Simulation summary

* K2P3 (space group Fddd, orthorhombic), neutral vacant potassium site (8-fold site), 40-atom cell: BEEF-vdW total magnetic moment per cell 0.988 μB, maximum site-projected spin moment 0.055 μB
* HfS2Cl2 (space group C2/m, monoclinic), ultrathin sheet, 1 layer: DFT (LDA) electron affinity χ 4.55 eV
* NbBSe (space group R-3m, rhombohedral): r2SCAN+D3(BJ) volume per atom 15.0 Å^3/atom
* LaAg3Al (space group I4mm), (100) surface, 8.6 Å film: DFT-r2SCAN E_surf 0.97 J/m2
* Rh3GeBi2 (space group Cmc2_1, orthorhombic): MS-PBEl (remark: doubtful: it includes the strain energy of another functional's geometry) E_form -0.32 eV per atom
* ZrFe4Si2 (space group P4_2/mnm, tetragonal): DFT-PBEsol elastic stiffness constant C13 163.4 GPa, elastic stiffness constant C33 330.0 GPa, elastic stiffness constant C44 139.1 GPa, maximum site-projected spin moment 0.828 μB, isotropic Poisson ratio (VRH) 0.295, polycrystalline longitudinal elastic wave velocity vl 7.062 km s⁻¹
* TaVMo2O11 (space group R3m, rhombohedral): rev-vdW-DF2 conduction-band effective mass 0.80 m_0
* CaMg8Y3 (space group P3m1, trigonal), neutral vacant yttrium site (next to 3 Ca, 12 Mg and 1 Y), 36-atom cell, from the pure elements: DFT-PBEsol ΔEf 1.50 eV
* BaCu2In (space group R-3m), (11-20) surface, 9.0 Å film: DFT-PBEsol workfunction 3.33 eV
* Y3ScO6 (space group R-3, rhombohedral), nickel atom occupying a scandium lattice site (site 1 of 2), 1 in 4: DFT-r2SCAN (remark: doubtful) theoretical largest energy gap near the Fermi level 2.453 eV, theoretical highest occupied to lowest unoccupied eigenvalue gap 0.466 eV
* alpha-V2O5 (space group Pmmn), Cu substituting for V, 1 in 8: DFT-PBEsol total magnetic moment per cell 2 μB, maximum site-projected spin moment 1.249 μB
* Ba3Cu3Si2 (space group R-3m), neutral H interstitial, 32-atom cell: vdW-DF-cx density of electronic states g(E) within roughly 0.4 eV on either side of the Fermi level 0.388 states/eV per atom